1. aqueous [Fe(C2O4)(OH)(H2O)3], octahedral, sextet, ligand bound by 2 carboxyl O; ligand, in any protonation state: oxalate: ωB97M-V/SMD//B3LYP-D4 with no outer waters partial charge on Fe from IAO population analysis 1.90 e, intrinsic atomic orbital charge on the oxalate ligand -1.62 e, mean IAO partial charge on the H₂O ligands 0.11 e, OH ligand charge (IAO) -0.60 e, most positive IAO partial charge among the hydrogen atoms 0.441 e, atomic spin population of iron 4.30
2. [Fe(C10H12N2O8)(H2O)]⁻(aq), pentagonal bipyramidal, sextet, ligand bound by 2 amine N and 4 carboxyl O; ligand, in any protonation state: ethylenediaminetetraacetate: ωB97M-V/SMD//B3LYP-D4 with no outer waters (remark: a ligand is largely a radical, so the oxidation state is only formal) partial charge on Fe from IAO population analysis 1.84 e, intrinsic atomic orbital charge on the ethylenediaminetetraacetate ligand -2.92 e, sum of IAO atomic charges over the coordinated water molecule 0.08 e, most positive IAO partial charge among the hydrogen atoms 0.428 e, atomic spin population of iron 4.27
3. [Fe(C6H4O2)2(H2O)2]⁻(aq), distorted octahedral, sextet, ligand bound by 4 phenolic O; ligand, in any protonation state: catecholate: ωB97M-V/SMD//B3LYP-D4 with no outer waters partial charge on Fe from IAO population analysis 1.82 e, mean intrinsic atomic orbital charge per catecholate ligand -1.49 e, mean IAO partial charge on the H₂O ligands 0.08 e, most positive IAO partial charge among the hydrogen atoms 0.432 e, atomic spin population of iron 4.24
4. [Fe(C2H4O7P2)(H2O)4]2− in water, octahedral, quintet, ligand bound by 2 phosphoryl O, protonated at alcohol O; ligand, in any protonation state: 1-hydroxyethane-1,1-diphosphonate: ωB97M-V/SMD//B3LYP-D4 with no outer waters partial charge on Fe from IAO population analysis 1.40 e, intrinsic atomic orbital charge on the 1-hydroxyethane-1,1-diphosphonate ligand -3.47 e, mean IAO partial charge on the H₂O ligands 0.02 e, most positive IAO partial charge among the hydrogen atoms 0.431 e, atomic spin population of iron 3.77
5. [Fe(NH3)5(H2O)]2+ (solvent: water), octahedron, 2S+1 = 5: ωB97M-V/SMD//B3LYP-D4 with no outer waters partial charge on Fe from IAO population analysis 1.38 e, average IAO charge per NH3 ligand 0.11 e, sum of IAO atomic charges over the coordinated water molecule 0.07 e, most positive IAO partial charge among the hydrogen atoms 0.425 e, atomic spin population of iron 3.78
6. aqueous [Fe(C5H5N)(H2O)5]³⁺, octahedral, sextet, ligand bound by 1 ring N; ligand, in any protonation state: pyridine: ωB97M-V/SMD//B3LYP-D4 with no outer waters partial charge on Fe from IAO population analysis 1.99 e, intrinsic atomic orbital charge on the pyridine ligand 0.23 e, mean IAO partial charge on the H₂O ligands 0.16 e, most positive IAO partial charge among the hydrogen atoms 0.458 e, atomic spin population of iron 4.40
7. [Fe(C3H6NO3)(H2O)4]2+ (solvent: water), octahedral, sextet, ligand bound by 1 alcohol O and 1 carboxyl O, protonated at amine N; ligand, in any protonation state: L-serinate: ωB97M-V/SMD//B3LYP-D4 with no outer waters partial charge on Fe from IAO population analysis 1.88 e, intrinsic atomic orbital charge on the L-serinate ligand -0.33 e, mean IAO partial charge on the H₂O ligands 0.11 e, most positive IAO partial charge among the hydrogen atoms 0.445 e, atomic spin population of iron 4.28
8. aqueous [Fe(NH3)3(OH)(H2O)2]²⁺, octahedral, sextet: ωB97M-V/SMD//B3LYP-D4 with no outer waters partial charge on Fe from IAO population analysis 1.87 e, average IAO charge per NH3 ligand 0.17 e, mean IAO partial charge on the H₂O ligands 0.10 e, OH ligand charge (IAO) -0.59 e, most positive IAO partial charge among the hydrogen atoms 0.439 e, atomic spin population of iron 4.29
9. [Fe(H3SiO4)(H2O)5]2+ (solvent: water), octahedral, sextet, ligand bound by 1 O, protonated at O ×3; ligand, in any protonation state: silicate: ωB97M-V/SMD//B3LYP-D4 with no outer waters partial charge on Fe from IAO population analysis 1.95 e, IAO charge on the H3SiO4 ligand -0.51 e, mean IAO partial charge on the H₂O ligands 0.11 e, most positive IAO partial charge among the hydrogen atoms 0.451 e, atomic spin population of iron 4.34
10. [Fe(C2H3O2)(H2O)5]⁺ cation in water, octahedral, quintet, ligand bound by 1 carboxyl O; ligand, in any protonation state: acetate: ωB97M-V/SMD//B3LYP-D4 with no outer waters partial charge on Fe from IAO population analysis 1.43 e, intrinsic atomic orbital charge on the acetate ligand -0.74 e, mean IAO partial charge on the H₂O ligands 0.06 e, most positive IAO partial charge among the hydrogen atoms 0.433 e, atomic spin population of iron 3.79
11. aqueous [FeCl3(OH)]²⁻, tetrahedral, quintet: ωB97M-V/SMD//B3LYP-D4 with no outer waters partial charge on Fe from IAO population analysis 1.26 e, average intrinsic atomic orbital (IAO) charge per Cl ligand -0.82 e, OH ligand charge (IAO) -0.79 e, most positive IAO partial charge among the hydrogen atoms 0.368 e, atomic spin population of iron 3.72
12. [FeBr(H2O)5]2+ (solvent: water), octahedral, S = 5/2: ωB97M-V/SMD//B3LYP-D4 with no outer waters partial charge on Fe from IAO population analysis 1.86 e, net charge on the Br ligand from IAO population analysis -0.55 e, mean IAO partial charge on the H₂O ligands 0.14 e, most positive IAO partial charge among the hydrogen atoms 0.452 e, atomic spin population of iron 4.31
13. [Fe(NH2OH)2(H2O)4]2+ (solvent: water), octahedral, quintet, ligand bound by 2 O on N, protonated at amine N ×2; ligand, in any protonation state: hydroxylamine: ωB97M-V/SMD//B3LYP-D4 with no outer waters partial charge on Fe from IAO population analysis 1.41 e, mean IAO group charge of a coordinated NH2OH unit 0.12 e, mean IAO partial charge on the H₂O ligands 0.09 e, most positive IAO partial charge among the hydrogen atoms 0.434 e, atomic spin population of iron 3.77
14. neutral complex [Fe(CN)3(H2O)3] in water, octahedral, doublet, ligand bound by 3 C; ligand, in any protonation state: cyanide: ωB97M-V/SMD//B3LYP-D4 with no outer waters partial charge on Fe from IAO population analysis 1.17 e, mean IAO group charge of a coordinated CN unit -0.57 e, mean IAO partial charge on the H₂O ligands 0.18 e, most positive IAO partial charge among the hydrogen atoms 0.448 e, atomic spin population of iron 1.09
15. [FeCl4]⁻(aq), tetrahedral, sextet: ωB97M-V/SMD//B3LYP-D4 with no outer waters partial charge on Fe from IAO population analysis 1.56 e, average intrinsic atomic orbital (IAO) charge per Cl ligand -0.64 e, atomic spin population of iron 4.08
16. aqueous [Fe(C2H5NO2)(OH)(H2O)4]²⁺, octahedral, sextet, ligand bound by 1 carboxyl O, protonated at amine N; ligand, in any protonation state: glycinate: ωB97M-V/SMD//B3LYP-D4 with no outer waters partial charge on Fe from IAO population analysis 1.91 e, intrinsic atomic orbital charge on the glycinate ligand 0.29 e, mean IAO partial charge on the H₂O ligands 0.09 e, OH ligand charge (IAO) -0.57 e, most positive IAO partial charge among the hydrogen atoms 0.446 e, atomic spin population of iron 4.31
17. [Fe(C3H4N2)(OH)(H2O)4]⁺ cation in water, octahedral, quintet, ligand bound by 1 ring N, protonated at ring N; ligand, in any protonation state: pyrazole: ωB97M-V/SMD//B3LYP-D4 with no outer waters partial charge on Fe from IAO population analysis 1.39 e, intrinsic atomic orbital charge on the pyrazole ligand 0.06 e, mean IAO partial charge on the H₂O ligands 0.07 e, OH ligand charge (IAO) -0.75 e, most positive IAO partial charge among the hydrogen atoms 0.430 e, atomic spin population of iron 3.76
18. [Fe(HS)(H2O)5]2+ (solvent: water), octahedral, sextet; ligand, in any protonation state: sulfide: ωB97M-V/SMD//B3LYP-D4 with no outer waters partial charge on Fe from IAO population analysis 1.77 e, IAO charge on the HS ligand -0.39 e, mean IAO partial charge on the H₂O ligands 0.12 e, most positive IAO partial charge among the hydrogen atoms 0.449 e, atomic spin population of iron 4.21
19. [Fe(OH)3(H2O)]⁻(aq), distorted tetrahedral, quintet: ωB97M-V/SMD//B3LYP-D4 with no outer waters partial charge on Fe from IAO population analysis 1.34 e, mean IAO partial charge on the OH ligands -0.80 e, sum of IAO atomic charges over the coordinated water molecule 0.06 e, most positive IAO partial charge among the hydrogen atoms 0.428 e, atomic spin population of iron 3.72
20. Fe(NH3)5(H2O)³⁺ (aq), octahedral structure, 2S + 1 = 2: ωB97M-V/SMD//B3LYP-D4 with no outer waters partial charge on Fe from IAO population analysis 1.40 e, average IAO charge per NH3 ligand 0.28 e, sum of IAO atomic charges over the coordinated water molecule 0.19 e, most positive IAO partial charge among the hydrogen atoms 0.451 e, atomic spin population of iron 1.09
21. [Fe(C2O4)(H2O)4]⁺ cation in water, octahedral, sextet, ligand bound by 2 carboxyl O; ligand, in any protonation state: oxalate: ωB97M-V/SMD//B3LYP-D4 with no outer waters partial charge on Fe from IAO population analysis 1.95 e, intrinsic atomic orbital charge on the oxalate ligand -1.48 e, mean IAO partial charge on the H₂O ligands 0.13 e, most positive IAO partial charge among the hydrogen atoms 0.452 e, atomic spin population of iron 4.35